Simulation summary

We ran DFT (r2SCAN) on GdScSi (#139) and found that its near-Fermi-level density of states (DOS, window half-width ≈ 0.2 eV) is 0.449 states/eV per atom, its spin polarization near E<sub>F</sub> is 52.40 % and its largest local magnetic moment (spin contribution) is 7.023 Bohr magnetons.